First-principles data

crystal, space group, case, functional, remark, result
GeSi3, "P3m1, no. 156", "(10-10) in-plane biaxial strain of +2%, no out-of-plane cell relaxation", PET-OMat-S (machine-learned potential), -, lowest optical phonon frequency at Γ (imaginary shown as negative) 96.90 cm-1
Co8NbTa3, "R3m, no. 160", (0001) in-plane biaxial strain of +3%, r2SCAN+rVV10, -, DOS near E_F (about ±0.4 eV) 1.062 states/eV per atom; spin polarization around the Fermi energy -1.90 %; largest atomic spin magnetic moment 1.574 Bohr magnetons
GaInO3, "Cm, no. 8", -, PBE, -, effective mass of electrons 0.18 m₀
Al2CoZr6, "P-62m, no. 189", "ε_[11-20] = +3%, uniaxial", EAM (force field), doubtful: it relaxed to a cell whose proportions differ from the given one's by over 8%, cell volume per atom 20.6 Å^3/atom